First-principles data

bare monoclinic HfO2(001), surface Hf atom (bonded to 5 O, and to O of the adsorbate; 0.8 Å below the adsorbate-free surface's top heavy atom) beside intact adsorbed MeOH, coverage 0.95 per nm²
functional: HSE06 ΔSCF on r²SCAN+rVV10 geometries
remark: its lab check passed, but had no case like this; the surface is metastable, as it has a lower form; at best metastable, as a reacted form is lower; less sure for a transition metal in a compound
Hf 4f7/2 binding energy shift relative to the substrate peak: 0.13 eV

α-cristobalite SiO2(101) with 4.9 Q³ silanols/nm², Hf atom (in Cl3GeH2HfO3; bonded to O and 3 Cl, and to O of the surface) of the adsorbed product of the step Ge-O-H* + HfCl4 → Ge-O-HfCl3* + HCl (earlier: GeCl4 binds at O-H and loses Cl as HCl, then H2O replaces the grafted group's Cl with OH, releasing HCl (three times)), adsorbed at an areal density of 0.61/nm²
functional: r²SCAN ΔSCF on r²SCAN+rVV10 geometries
remark: not checked against measurements; the product may have lower forms; less sure for a transition metal in a compound
shift in Hf 4f7/2 core ionisation energy relative to hafnium attached to 4 Cl in HfCl4 gas: -1.16 eV
Hf 4f7/2 initial-state shift vs. Hf bound to 4 Cl in HfCl4(g): -0.54 eV
Hf 4f7/2 final-state shift (screening part only) vs. Hf bonded to 4 Cl in HfCl4(g): -0.62 eV

clean (10-10) surface of wurtzite ZnO, Hf atom (in C6H18HfN3; bonded to 3 N, and to 2 O of the surface) of the adsorbed product of the step Hf(NMe2)4 → Hf(NMe2)3* + NMe2*, adsorbed at an areal density of 0.75/nm²
functional: HSE06 ΔSCF on r²SCAN+rVV10 geometries
remark: not checked against measurements; the product may have lower forms; less sure for a transition metal in a compound
Hf 4f7/2 BE shift vs. Hf coordinated by 4 N in a free TDMAH molecule: 1.03 eV

NH2/NH-terminated a-Si3N4 (4.3 NH2 nm⁻², 4.3 NH nm⁻²), Hf atom (bonded to 4 Br, and to 2 N of the surface) of intact adsorbed HfBr4, adsorbed at an areal density of 0.86/nm²
functional: HSE06 ΔSCF on r²SCAN+rVV10 geometries
remark: not checked against measurements; one small patch, and a learned potential made the glass; the surface is metastable, as it has a lower form; at best metastable, as a reacted form is lower; less sure, as electrons probably drifted into a level that the hole pulls down; less sure for a transition metal in a compound
shift in Hf 4f7/2 core ionisation energy relative to hafnium attached to 4 Br in HfBr4 gas: -2.75 eV

bare (110)-oriented tungsten surface, Hf atom (bonded to 4 Br, and to W of the surface) of intact adsorbed HfBr4, adsorbed at an areal density of 0.88/nm²
functional: RPBE ΔSCF on r²SCAN+rVV10 geometries
remark: not checked against measurements; at best metastable, as a reacted form is lower; less sure for a transition metal in a compound
work-function-corrected Hf 4f7/2 binding energy shift vs. Hf with 4 bonded Br neighbours in HfBr4 vapour (Φ of the adsorbate-free surface added): -3.57 eV

Si(100)-(2×1), with one H on each dimer atom, Hf atom (in C9H17HfN2; bonded to 2 N and 5 C, and to Si of the surface) of the adsorbed product of the step Si-H* + HfCp(NMe2)3 → Si-Hf(C5H5)(NMe2)2* + HNMe2, coverage 0.85 per nm²
functional: r²SCAN ΔSCF on r²SCAN+rVV10 geometries
remark: not checked against measurements; the product may have lower forms; less sure for a transition metal in a compound
shift in Hf 4f7/2 binding energy from that of Hf bound to 3 N and 5 C in tris(dimethylamido)cyclopentadienylhafnium vapour: -0.10 eV
initial-state part of the Hf 4f7/2 shift (relative to Hf bonded to 3 N and 5 C in gaseous HfCp(NMe2)3): 1.30 eV
final-state (screening) part of the Hf 4f7/2 shift (relative to Hf bonded to 3 N and 5 C in gaseous HfCp(NMe2)3): -1.40 eV

surface-hydroxylated (0001) α-Al2O3 (areal density of bridging OH = 15.3 nm⁻²), Hf atom (bonded to 4 O, and to O of the surface) of intact adsorbed Hf(OEt)4, adsorbed at an areal density of 0.73/nm²
functional: PBEsol ΔSCF on r²SCAN+rVV10 geometries
remark: not checked against measurements; less sure for a transition metal in a compound
core-level Hf 4f7/2 binding-energy shift (relative to Hf bonded to 4 O in gaseous Hf(OEt)4): -0.50 eV

TiN(111) covered by 2/3 ML O + 1/3 ML OH, both on the N sites that continue the bulk lattice, Hf atom (bonded to 4 F, and to O of the surface) of intact adsorbed HfF4, adsorbed at an areal density of 1.08/nm²
functional: RPBE ΔSCF on r²SCAN+rVV10 geometries
remark: not checked against measurements; an idealized termination; less sure for a transition metal in a compound
work-function-corrected Hf 4f7/2 binding energy shift vs. Hf with 4 bonded F neighbours in HfF4 vapour (Φ of the adsorbate-free surface added): -4.12 eV

β-phase Ga2O3 (010) facet with a hydroxyl layer of 5.8 terminally bound and 5.8 bridge-bonded OH per nm², Hf atom (in C6H18HfN3; bonded to 3 N, and to 4 O of the surface) of the adsorbed product of the step O-H* + Hf(NMe2)4 → O-Hf(NMe2)3* + HNMe2, adsorbed at an areal density of 0.73/nm²
functional: HSE06 ΔSCF on r²SCAN+rVV10 geometries
remark: not checked against measurements; the product may have lower forms; less sure for a transition metal in a compound
Hf 4f7/2 BE shift vs. Hf coordinated by 4 N in a free TDMAH molecule: 0.32 eV

hydroxyl-covered monoclinic ZrO2(-111) with a bridging OH density of 4.5 × 10¹⁴ cm⁻², Hf atom (in C7H11HfN; bonded to N and 5 C, and to 2 O of the surface) of the adsorbed product of the step O-H* + O-Hf(C5H5)(NMe2)2* → (O)2Hf(C5H5)(NMe2)* + HNMe2 (earlier: HfCp(NMe2)3 binds at O-H and loses NMe2 as HNMe2), adsorbed at an areal density of 0.75/nm²
functional: r²SCAN ΔSCF on r²SCAN+rVV10 geometries
remark: not checked against measurements; the product may have lower forms; less sure for a transition metal in a compound
shift in Hf 4f7/2 binding energy from that of Hf bound to 3 N and 5 C in tris(dimethylamido)cyclopentadienylhafnium vapour: 0.07 eV
initial-state part of the Hf 4f7/2 shift (relative to Hf bonded to 3 N and 5 C in gaseous HfCp(NMe2)3): 0.84 eV
final-state (screening) part of the Hf 4f7/2 shift (relative to Hf bonded to 3 N and 5 C in gaseous HfCp(NMe2)3): -0.77 eV

H/4H-SiC(0001) (1 ML, atop Si), Hf atom (in Cl3Hf; bonded to 3 Cl, and to Si of the surface) of the adsorbed product of the step Si-H* + HfCl4 → Si-HfCl3* + HCl, adsorbed at an areal density of 1.02/nm²
functional: PBEsol ΔSCF on r²SCAN+rVV10 geometries
remark: not checked against measurements; the product may have lower forms; less sure for a transition metal in a compound
shift in Hf 4f7/2 core ionisation energy relative to hafnium attached to 4 Cl in HfCl4 gas: -1.94 eV